r2SCAN predicts that an O atom (bonded to 2 Ga and 1 Zn; 3.27 Å from the defect) at an O vacancy (charge +2; the missing O was bonded to 1 In, 1 Ga and 2 Zn; nearest metals Ga at 2.4 Å, In at 2.5 Å, Zn at 2.5 Å, Zn at 2.8 Å and Ga at 3.2 Å) in InGaZnO₄ (amorphous, low density, 5.53 g/cm³) (remark: not checked against measurements; a learned potential made the glass; without the cell's charged background, about 0.2 eV higher per unit of positive charge; with the core hole its sign may differ) has an O 1s BE shift (initial state only) vs. mean O BE of the defect-free film of 0.62 eV and an O 1s binding energy shift in the initial-state approximation, relative to the same atom without the defect of 0.58 eV.